First-principles data

Crystal & Space group & Method & Density of states within about 0.4 eV of the Fermi energy [states/eV per atom] \\
\hline
LuCo3B2 & P6/mmm & OFR2 & 0.600 \\